Simulation summary

According to r2SCAN+rVV10, the reaction Al-O + CH3OH → Al-OCH3 + H-O of one molecule with one Al-O bond in LaAlO3 with an amorphous structure (at one 1.72 Å bond picked for a low transition state, with the attacked Al bonded to 4 O, and the leaving O to 1 Al and 2 La at angles of 103° and 143° to the bond, before the molecule comes) (remark: a learned potential made the glass) has a Bader effective charge of the Al being attacked of 2.46 e and a net atomic charge of the leaving O from Bader analysis of -1.48 e.
According to r2SCAN+rVV10, the reaction Al-O + HBr → Al-Br + H-O of one molecule with one Al-O bond in Al3O3N with an amorphous structure (at one 1.74 Å bond picked for a low transition state, with the attacked Al bonded to 2 O and 2 N, and the leaving O to 3 Al at angles of 90° and 124° to the bond, in the product) (remark: a learned potential made the glass; other bonds change too; the molecule falls apart with no barrier; the attacked bond doesn't fully break) has a Bader effective charge of the Al being attacked of 2.45 e, a net atomic charge of the leaving O from Bader analysis of -1.54 e, a QTAIM charge of the molecule's Br atom of -0.80 e and a QTAIM charge of the transferred H atom of 0.66 e.
At the r2SCAN+rVV10 level, the reaction Al-O + H2 → Al-H + H-O of one molecule with one Al-O bond in amorphous Zr2Al2O7 (at one 1.81 Å bond picked for a low transition state, with the attacked Al bonded to 5 O, and the leaving O to 1 Al and 2 Zr at angles of 101° and 125° to the bond, with the molecule beside it, before it reacts) (remark: a learned potential made the glass) shows a Bader effective charge of the Al being attacked of 2.51 e, a net atomic charge of the leaving O from Bader analysis of -1.40 e, a Bader charge q of the attacking H from the incoming molecule of -0.08 e and a QTAIM charge of the transferred H atom of 0.04 e.